Computed values

Formula & System & Functional & Remark & Nuclear quadrupole coupling constant C_Q of ⁷¹Ga [MHz] \\
\hline
indium gallium oxide (amorphous, 1 In per 5 Ga) & Ga atom (bonded to 5 O; 3.60 Å from the defect) at interstitial H (charge -1; as H on metal; nearest metals Ga at 1.6 Å, In at 2.0 Å, In at 3.3 Å, Ga at 3.4 Å and Ga at 3.5 Å) & HSE06 on r²SCAN geometries & such values missed their lab check; a learned potential made the glass; usually not the lowest form at this charge; the sign means little, as η is near 1 & -22.0 \\
gallium zinc oxide (amorphous, 5 Ga per 1 Zn) & Ga atom (bonded to 4 O at 1.84 to 1.89 Å), defect-free quenched configuration #4 & r²SCAN with semicore states & such values missed their lab check; a learned potential made the glass & 13.6 \\